Computed values

Crystal	Symmetry	Case	Functional	Result
tetragonal CaCuS2	P4/mmm	-	revPBE	mean density of states in a window of roughly ±0.2 eV centred on E_F 0.272 states/eV per atom; ⟨v_F⟩ 6.760 10⁵ m/s
ZrSi5C5Sn	P3m1	-	rSCAN	computed energy band gap 0.00 eV
cubic NiV2	Fm-3m	-	DFT (LDA)	mean density of states in a window of roughly ±0.2 eV centred on E_F 1.799 states/eV per atom
trigonal TiVS3Se	P3m1	same cell size and shape as TiMoS3Se	LDA (VWN)	mean density of states in a window of roughly ±0.2 eV centred on E_F 0.631 states/eV per atom; spin polarisation near the Fermi level -14.94 %; maximum spin magnetic moment on a single atom 0.304 Bohr magnetons